{"compound": "Ba₂Sb₂O₇", "space_group": "Imma, No. 74", "method": "diffusion Monte Carlo on cohesion (with LDA's fixed nodes, against r2SCAN)", "DMC correction to the cohesive energy [eV per atom]": 0.05}
{"compound": "C₂SO₄F₄", "space_group": "P2₁/c, No. 14", "method": "diffusion Monte Carlo on cohesion (with LDA's fixed nodes, against r2SCAN+rVV10)", "DMC correction to the cohesive energy [eV per atom]": -0.13}
{"compound": "Y₂ScZrO₅N", "space_group": "P31m, No. 157", "method": "diffusion Monte Carlo on cohesion (with LDA's fixed nodes, against r2SCAN)", "DMC correction to the cohesive energy [eV per atom]": 0.04}
{"compound": "Mg₃SeS₂", "space_group": "Cc, No. 9", "method": "diffusion Monte Carlo on cohesion (with LDA's fixed nodes, against r2SCAN)", "DMC correction to the cohesive energy [eV per atom]": -0.03}
{"compound": "Sc(IO₃)(SeO₄)", "space_group": "P3, No. 143", "method": "diffusion Monte Carlo on cohesion (with LDA's fixed nodes, against r2SCAN)", "DMC correction to the cohesive energy [eV per atom]": -0.12}
{"compound": "B₂₄C₃O₂", "space_group": "Cm, No. 8", "method": "diffusion Monte Carlo on cohesion (with LDA's fixed nodes, against r2SCAN+rVV10)", "DMC correction to the cohesive energy [eV per atom]": -0.25}
{"compound": "Y2Zr4O11", "space_group": "Cc", "method": "diffusion Monte Carlo on cohesion (with LDA's fixed nodes, against r2SCAN)", "DMC correction to the cohesive energy [eV per atom]": 0.09}
{"compound": "calcite-type aluminum orthoborate", "method": "diffusion Monte Carlo on cohesion (with LDA's fixed nodes, against r2SCAN)", "DMC correction to the cohesive energy [eV per atom]": -0.01}
{"compound": "BN", "space_group": "F-43m", "method": "diffusion Monte Carlo on cohesion (with LDA's fixed nodes, against r2SCAN)", "DMC correction to the cohesive energy [eV per atom]": 0.02}
{"compound": "Rb₂BaI₄", "space_group": "I4̄2d, No. 122", "method": "diffusion Monte Carlo on cohesion (with LDA's fixed nodes, against r2SCAN)", "DMC correction to the cohesive energy [eV per atom]": 0.12}
{"compound": "dibromine pentoxide (Br₂O₅)", "space_group": "P2₁/c, No. 14", "method": "diffusion Monte Carlo on cohesion (with LDA's fixed nodes, against r2SCAN+rVV10)", "DMC correction to the cohesive energy [eV per atom]": -0.33}
{"compound": "K6Be4O(CO3)6", "space_group": "R-3", "method": "diffusion Monte Carlo on cohesion (with LDA's fixed nodes, against r2SCAN)", "DMC correction to the cohesive energy [eV per atom]": -0.10}
{"compound": "B₃O₃N", "space_group": "P6₃/mmc, No. 194", "method": "diffusion Monte Carlo on cohesion (with LDA's fixed nodes, against r2SCAN)", "DMC correction to the cohesive energy [eV per atom]": -0.06}
{"compound": "Ca₃AsP", "space_group": "Pnma, No. 62", "method": "diffusion Monte Carlo on cohesion (with LDA's fixed nodes, against r2SCAN)", "DMC correction to the cohesive energy [eV per atom]": -0.24}
{"compound": "MgZr(SO₄)₃", "space_group": "R3c, No. 161", "method": "diffusion Monte Carlo on cohesion (with LDA's fixed nodes, against r2SCAN)", "DMC correction to the cohesive energy [eV per atom]": -0.10}
{"compound": "3C-silicon carbide", "method": "diffusion Monte Carlo on cohesion (with LDA's fixed nodes, against r2SCAN+rVV10)", "DMC correction to the cohesive energy [eV per atom]": -0.12}
{"compound": "B1 calcium telluride", "method": "diffusion Monte Carlo on cohesion (with LDA's fixed nodes, against r2SCAN+rVV10)", "DMC correction to the cohesive energy [eV per atom]": -0.24}
{"compound": "wurtzite beryllium telluride", "method": "diffusion Monte Carlo on cohesion (with LDA's fixed nodes, against r2SCAN)", "DMC correction to the cohesive energy [eV per atom]": -0.09}
{"compound": "SbO(AsO₄)", "space_group": "C2/c, No. 15", "method": "diffusion Monte Carlo on cohesion (with LDA's fixed nodes, against r2SCAN)", "DMC correction to the cohesive energy [eV per atom]": 0.08}
{"compound": "CsSrI3", "space_group": "Pnma", "method": "diffusion Monte Carlo on cohesion (with LDA's fixed nodes, against r2SCAN)", "DMC correction to the cohesive energy [eV per atom]": 0.15}
{"compound": "ordered Cs₂Te₀.₅S₀.₅", "space_group": "P4/mmm, No. 123", "method": "diffusion Monte Carlo on cohesion (with LDA's fixed nodes, against r2SCAN)", "DMC correction to the cohesive energy [eV per atom]": 0.10}
{"compound": "SiTe₄", "space_group": "P4̄, No. 81", "method": "diffusion Monte Carlo on cohesion (with LDA's fixed nodes, against r2SCAN)", "DMC correction to the cohesive energy [eV per atom]": 0.07}
{"compound": "antimony sulfoiodide (SbSI)", "space_group": "Pnma, No. 62", "method": "diffusion Monte Carlo on cohesion (with LDA's fixed nodes, against r2SCAN)", "DMC correction to the cohesive energy [eV per atom]": 0.06}
{"compound": "LiB2C5N", "space_group": "Amm2", "method": "diffusion Monte Carlo on cohesion (with LDA's fixed nodes, against r2SCAN)", "DMC correction to the cohesive energy [eV per atom]": -0.06}